DFT results

crystal  space group  method  highest zone-centre vibration of the computed cell [cm⁻¹]  energy of mixing from ZnO and CdO in the F-43m structure [meV/atom]
ordered Zn$_{0.5}$Cd$_{0.5}$O  P-4m2  PBEsol  499.4  20.78